Simulation summary

* Ru (space group P63/mmc), vacancy-mediated jump of one Cu solute atom into an adjacent vacant Ru site, 2.7 Å jump with fractional vector 1, 1, 0: PBEsol + a wind-force scattering model (remark: the same calculation in r2SCAN missed its lab check; the calculated sign isn't robust; its sign is often wrong in transition metals) K (= Z*_w·ρ, j ∥ jump direction, negative along the electron flow) 1 micro-ohm cm